Simulation summary

DFT (PBEsol) run on α-cristobalite SiO2(101) surface with 4.9 single silanol groups per nm², band of the O-H stretch of hydrogen-bonded OH bonded to Si (one mode per cell) at the reacting site before the step O-MoOCl3* + NH3 → O-MoOCl2(NH2)* + HCl (earlier: MoOCl4 binds at O-H and loses Cl as HCl), 1.6 nm² cell (remark: not checked against measurements; rough, from few k-points) finished: infrared intensity (per cell, summed over both in-plane directions) = 920 km/mol
DFT (PBEsol) run on a-InGaZnO4 with 6.9 surface OH sites per nm², band of the bend of OH bonded to Al and In (the higher in wavenumber of 2 such; one mode per cell) at the reacting site after the step O-H* + AlMe3 → O-AlMe2* + CH4, 1.2 nm² cell (remark: not checked against measurements; one small patch, and a learned potential made the glass; the product may have lower forms; rough, from few k-points) finished: infrared intensity (per cell, summed over both in-plane directions) = 52 km/mol
r²SCAN+rVV10 run on hydroxylated m-HfO2(001) surface at a bridging OH coverage of 7.6 nm⁻², band of the O-H stretch of OH bonded to two Hf and Mo (one mode per cell) at the reacting site after the step O-H* + MoO2Cl2 → O-MoO2Cl* + HCl, 1.1 nm² cell (remark: not checked against measurements; the product may have lower forms) finished: infrared intensity (per cell, field normal to the surface) = 6.2 km/mol
rev-vdW-DF2 run on otherwise H-passivated (110) surface of Si, band of the wag of BH2 bonded to Ge (one mode per cell) at the reacting site after the step BH3(g) → BH2* + H* (at two bonded surface atoms (bare Ge and bare Ge)), 1.3 nm² cell (remark: not checked against measurements; the product may have lower forms) finished: infrared intensity (per cell, field normal to the surface) = 2.4 km/mol
rev-vdW-DF2 run on clean β-Si3N4(0001) surface, band of the Si-C stretch of CH3 bonded to two Si (one mode per cell) at the reacting site after the step SiMe3(NMe2) → SiMe3* + NMe2*, 1.5 nm² cell (remark: not checked against measurements; the product may have lower forms; less sure, as it couples to atoms that were held) finished: infrared intensity (per cell, field normal to the surface) = 0.0 km/mol
DFT (PBEsol) run on hydroxylated α-Al2O3(0001) surface with 15.3 bridging OH groups per nm², band of the O-H stretch of weakly hydrogen-bonded OH bonded to two Al (the higher in wavenumber of 2 such; one mode per cell) at the reacting site before the step O-SiMe3* + TiCl4 → O-TiCl3* + SiMe3Cl (earlier: SiMe3(NMe2) binds at O-H and loses NMe2 as HNMe2), 1.4 nm² cell (remark: not checked against measurements) finished: infrared intensity (per cell, field normal to the surface) = 61 km/mol
rev-vdW-DF2 run on pristine Ru(0001), band of the antisymmetric N-H stretch of NH2 bonded to two Ru (2 modes per cell) at the reacting site after the step N2H4 → NH2* + NH2* (N2H4 dissociates at its N-N bond), 1.0 nm² cell (remark: not checked against measurements; the product may have lower forms) finished: infrared intensity (per cell, field normal to the surface) = 0.0 km/mol
rev-vdW-DF2 run on hydroxylated m-ZrO2(001) surface at a bridging OH coverage of 7.5 nm⁻², band of the symmetric Si-C stretch of CH3 bonded to Si (one mode per cell) at the reacting site after the step O-H* + SiMe3(NMe2) → O-SiMe3* + HNMe2, 1.1 nm² cell (remark: not checked against measurements; the product may have lower forms) finished: infrared intensity (per cell, field normal to the surface) = 0.4 km/mol